Computed values

Compound & Case & Functional & Remark & E_des of the etch product [eV] \\
\hline
amorphous AlF3 & reaction Al(py)* + 3 F* → Al vacancy + AlF3(py)(g) (py = pyridine) at a top Al atom (originally bonded to 5 F), 1.39 nm² cell & r2SCAN+rVV10 & not checked against measurements; one site of one small amorphous model & 3.70 \\
HfO2(-111) (monoclinic, fluorinated surface, 18.3 F/nm²) & reaction Hf(C2H5)2* + 2 F* → Hf vacancy + HfF2(C2H5)2(g) at a top Hf atom (originally bonded to 6 F; already out on the surface, 6.3 Å from its lattice site), rebuilt surface geometry, in-plane cell area 1.31 nm² & ωB97M-V//r2SCAN+rVV10 & not checked against measurements; the surface has many rebuilt forms, and lower ones may exist; the surface is metastable, as it has a lower form & 2.60 \\
fluorinated α-Al2O3(0001) with 10.2×10¹⁴ F/cm² & reaction Al(THF)* + 3 F* → Al vacancy + AlF3(THF)(g) at a top Al atom (originally bonded to 3 F and 3 O), rebuilt surface geometry, in-plane cell area 1.37 nm² & rev-vdW-DF2//r2SCAN+rVV10 & not checked against measurements; the surface has many rebuilt forms, and lower ones may exist & 4.56 \\
GaF3(01-12) at its sixfold site & reaction Ga(Me2amd)2* + F* → Ga vacancy + GaF(Me2amd)2(g) (Me2amd = N,N'-dimethylacetamidinate) at a top Ga atom (originally bonded to 6 F), 2.01 nm² cell & ωB97M-V//r2SCAN+rVV10 & not checked against measurements; a state may be metastable & 5.25 \\